Calculated properties

When HfSeS in #156 is calculated with r2SCAN+rVV10, the bulk elastic modulus is 37 GPa.
We ran r2SCANh on Ti4Zr4Pb7SrO24 in #42 and found that its theoretical band gap Eg is 3.34 eV.
When the Sn3GaZr5 (11-22) surface in #193 is calculated with r2SCAN meta-GGA, the surface energy σ is 1.62 J/m^2.
When a neutral vacant S site in Ga2BaSiS6 in #1 (S-rich) is calculated with r2SCAN meta-GGA, the energy of formation is 2.08 eV.
When Ni2Hf3Si3 in #63 is calculated with DFT-LDA, the shear modulus μ is 104 GPa and the tensile modulus is 263 GPa.
We ran r2SCAN meta-GGA on C14 TiZn2 in P63/mmc and found that its theoretical density is 6.70 g/cc, its energy relative to competing phases is -53 meV atom⁻¹, its atomisation energy per atom is 2.83 eV/atom and its density of states at the Fermi level is 0.47 per eV per atom.
When a neutral Al vacancy in HgAlSbTe in R3m (Al-rich) is calculated with r2SCAN+rVV10, the energy of formation is 2.68 eV.
When a neutral vacant Sr site in In2Sr3P4 in #58 (Sr-rich) is calculated with r2SCAN meta-GGA, the energy of formation is 4.67 eV.
We ran r2SCAN+rVV10 on the (010) surface of SrPt2As2 in P21/c and found that its surface energy σ is 0.91 J/m^2.
When Ca2Te3O8 in #15 is calculated with HSE06 hybrid DFT, the theoretical band gap Eg is 4.94 eV.
We ran r2SCAN meta-GGA on hexagonal YPdAl in P-62m and found that its shear modulus μ is 27 GPa and its tensile modulus is 74 GPa.
We ran HSE06 hybrid DFT on CaAs2O6 in #162 and found that its theoretical band gap Eg is 5.85 eV.
When Cd2BiSbO6 in #4 is calculated with r2SCAN meta-GGA, the magnetization M is 0.00 Bohr magnetons per atom.
We ran r2SCAN meta-GGA on an interstitial Na atom in Sc2O3 (scandium oxide) in #167 (remark: may include the filling of a band) and found that its Na binding energy (one added atom) is -2.69 eV and its intercalation voltage for one added Na atom is -2.69 V.
When the ScKO2 (10-11) surface in #166 is calculated with r2SCAN meta-GGA, the surface energy σ is 0.86 J/m^2.
When the aluminate sodalite Al6Sr4O12Se (100) surface is calculated with r2SCAN meta-GGA (remark: perhaps lowered by a distortion), the surface energy σ is 1.55 J/m^2.
We ran vdW-DF-cx on ZrTl2O3 in #11 and found that its magnetization M is 0.00 Bohr magnetons per atom.
We ran r2SCAN meta-GGA on ordered Ge0.75Si0.25 in #115 and found that its theoretical smallest direct gap is 0.88 eV.
When AlGa2N3 in #36 (ion: Cu, by: interstitial, directions: 1) is calculated with HSE06 (on a learned potential's structures, which DFT didn't relax again where its forces were small, with any size correction from that potential's own relaxations, and in HSE06's lattice), the HSE06 migration barrier of interstitial Cu along the lowest-energy path is 0.681 eV.
When Zn2La4O in #227 is calculated with r2SCAN+rVV10, the bulk elastic modulus is 59 GPa.
We ran r2SCAN meta-GGA on the CoSc2Ge2 (20-1) surface in #12 and found that its surface energy σ is 1.12 J/m^2.
When Bi2Si2O7 in #12 (start: r²SCAN) is calculated with GW (G₀W₀@r2SCAN), the theoretical band gap Eg is 4.26 eV.
When Ti4C3N in #166 is calculated with r2SCAN+rVV10, the magnetization M is 0.00 Bohr magnetons per atom.
When Ag3AuTe2 in I4132 is calculated with r2SCAN+rVV10, the E_form is -0.08 eV/atom.